How well do first-principles methods describe BaPt(CN)4·4H2O (C2/c)?

Density
- calculated, r2SCAN+rVV10: 3.34 g/cm³
- experiment: 3.05 g/cm³
- experiment: 3.09 g/cm³ (single crystal)